DFT results

Compound & Space group & Case & Theory & Result \\
\hline
PdCu₅Al₂ & P4̄m2, tetragonal & - & r2SCAN, from the optical spectrum & plasma frequency of the conduction electrons 8.14 eV \\
Zr5N4 & I4/m & - & r2SCAN with the coupling to phonons & electronic heat capacity coefficient γel (r2SCAN functional) 20.19 mJ/(mol K²) \\
Cu5Sn2Te7 & C2 & - & r2SCAN+rVV10 & middle principal plasma frequency normalised by the highest 1; integrated solar absorptance A_sol of an optically flat surface 66 %; visible light transmission (VLT) at 200 nm film thickness 0.00 %; Q_LSP (−ε′/ε″) at 555 nm 0.00; reflectance R at λ = 555 nm 29 %; reflectance difference between polarizations at 555 nm 0 points \\
Tl₂BaO₂ & R3̄m, rhombohedral & - & r²SCAN & formation energy -1.51 eV per atom \\
Hf6NiSb2 & P-62m & - & the Boltzmann equation for a metal (on r2SCAN's electron-phonon coupling, with PBEsol's spin-orbit correction) & r2SCAN electron mean free path at 300 K, including any spin-orbit correction 4.2 nm; resistivity due to phonon scattering at 300 K, calculated with the r2SCAN functional and any correction for spin-orbit interaction 46.20 uOhm cm; line resistivity at 8 nm linewidth and 300 K (square cross-section, r2SCAN with any spin-orbit coupling correction) 20.3 uOhm cm; r2SCAN Drude scattering time τ of electrons at 300 K, including any SOC correction 9.9 fs; ratio of the largest to the smallest principal resistivity 13.29; electron-phonon resistivity at 300 K along the direction of highest conductivity 17.72 uOhm cm \\
Sr₃(SH)₄S & P3̄m1, trigonal & - & HSE & calculated Eg 4.13 eV \\
wurtz-stannite Cu₂MgSiS₄ & - & - & r²SCAN & static εr 8.0 \\
Ca₂Zn₇Ga & P4̄m2, tetragonal & - & r2SCAN, harmonic & r2SCAN-calculated lowest optical vibrational frequency at Γ (minus sign for imaginary modes) 53 cm⁻¹; frequency of the top phonon branch at Γ at the r2SCAN level, ignoring LO-TO splitting 213 cm⁻¹; lowest cell-doubling phonon frequency (r2SCAN, negative if imaginary) 27 cm⁻¹; largest-magnitude imaginary frequency in the r2SCAN phonon spectrum (shown as negative, 0 if none) 0 cm⁻¹; maximum phonon wavenumber at the r2SCAN level 226 cm⁻¹; r²SCAN mean phonon frequency 134 cm⁻¹ \\
Hf2ZrSnN & Cmcm & (011) surface & r²SCAN & work function 3.57 eV \\
B2 CaHg & - & - & Ziman's formula (on r2SCAN's electron-phonon coupling, with PBEsol's spin-orbit correction) & (1/ρ)(dρ/dT) of the phonon-limited resistivity at 300 K in r2SCAN with any SOC correction 0.340 % per K \\
Nd₂Cu₂Cd & Cmmm, orthorhombic & - & r²SCAN & V/N 22.9 Å^3/atom \\
Rb₂Te₂ & P6̄2m, hexagonal & - & AMSET without the carriers' screening of phonons (r2SCAN's bands fitted to HSE06's, with spin-orbit coupling) & AMSET-calculated electron mobility μe at 300 K 36 cm2/V·s; AMSET-calculated power factor (PF) at 300 K, maximised over electron concentration 10.8 μW/(cm K²); AMSET thermopower at n = 10¹⁹ cm⁻³ and T = 300 K -299 μV K⁻¹; peak n-type ZT at 300 K with an assumed lattice thermal conductivity 0.19; μe (AMSET, 300 K, second-best axis) 2 cm2/V·s; inverse electron lifetime due to polar phonons in the impurity-free crystal at 300 K 171.7 per ps \\
ZrTe4 & P4/mcc & - & r²SCAN & r2SCAN BTE mean free path Λ50 at 50% thermal conductivity accumulation at 300 K 52.1 nm; four-phonon scattering fraction for heat-carrying modes at 300 K from the Boltzmann transport equation with r2SCAN 3.4 %; fraction of bulk lattice thermal conductivity retained at a grain size of 50 nm at 300 K (r2SCAN) 49.1 % \\
zinc silicate-III(011) slab & - & - & r2SCAN+rVV10 & γ_surf 1.03 J/m2 \\
ordered GeSe₀.₈₇₅S₀.₁₂₅(001) slab & P1̄, triclinic & - & r2SCAN+rVV10 & γ_surf 0.25 J/m2 \\
Sr₃OsO₇ & P4/mbm, tetragonal & - & r2SCAN, intrinsic part, bands filled at 300 K & r²SCAN intrinsic SHC for a spin current polarized along its flow direction 0 ħ/e S/cm; spin Hall conductivity (r2SCAN) 5 ħ/e S/cm \\